Simulation summary

* MnFe3Sn2F12 [C2]: GGA-PBEsol (remark: doubtful: the cell and its end members may not have kept one structure) energy of mixing ΔE_mix (reference states: Mn₂SnF₆ and Fe₂SnF₆, both in space group P-31m) 10.33 meV atom⁻¹